Calculated properties

## CdCl2-type CdBr2, 2D sheet, 3 layers
hybrid DFT (HSE06) results
ionization potential (IP): 8.0 eV

## cubic Si4GeC3 (P-43m), neutral Si_Ge defect, 32-atom cell
DFT (PBE) results
average DOS within approximately ±0.4 eV of the Fermi level: 0.105 states/eV per atom

## Al5P3As2 (Imm2)
HSEsol results
theoretical lowest direct bandgap: 2.125 eV

## AsP (R3m), (11-20) surface, 9.1 Å film
PBE+D3(BJ) results
electron affinity (EA): 4.7 eV

## Sn2GeSiO8 (Cmm2), neutral Sn vacancy (site 1 of 2), 24-atom cell
DFT (r2SCAN) results
total spin moment per cell: 4 μB
maximum site-projected spin moment: 0.501 μB

## TaNbAsP (Imm2), (010) surface, 6.8 Å film
RPBE results
average DOS within approximately ±0.2 eV of the Fermi level: 0.585 states/eV per atom

## orthorhombic ThCoGa4(110) surface (Cmcm), 11.9 Å film
DFT (PBEsol) results
WF: 3.7 eV

## rhombohedral ZrTiCS (R3m)
DFT (PBE) results
enthalpy of formation: -1.2 eV atom⁻¹

## alpha-cristobalite GeO2 (P41212), (100) surface, 5.0 Å film
PET-MAD-S 1.6+D3(BJ) (machine-learned potential) results
γ_surf: 0.7 J/m^2

## orthorhombic LaAlO3 (Cmcm), Ge_Al defect (site 2 of 2), 1 in 6
DFT-LDA results
total spin moment per cell: 0.998 μB
maximum site-projected spin moment: 0.262 μB

## orthorhombic FeCo2(001) surface (Cmcm), 10.2 Å film
DFT (r2SCAN) results
remark: doubtful: it includes the strain energy of another functional's geometry
γ_surf: 2.1 J/m^2

## orthorhombic ZrGeO4 (Pmn21)
DFT (PBE) results
theoretical largest eigenvalue gap in the neighborhood of the Fermi level: 1.768 eV
theoretical E_LUMO − E_HOMO: 1.768 eV

## α-Sn (Fd-3m), (111) surface, 11.3 Å film, hydrogen-capped
DFT (PBEsol) results
ionization potential (IP): 4.6 eV

## PtSn, (10-10)-oriented film, about 7 Å thick
optB88-vdW results
average DOS within approximately ±0.2 eV of the Fermi level: 0.675 states/eV per atom

## wurtzite GaN(10-10) surface, 5.5 Å film
DFT (PBE) results
ionization potential (IP): 5.7 eV
measured: GaN (P63mc): ionisation energy 7.5 eV (p-type; sum of electron affinity and band gap)

## cubic Ta4Fe4BiSb3 (P-43m)
DFT (PBEsol) results
V/N: 17 Å³/atom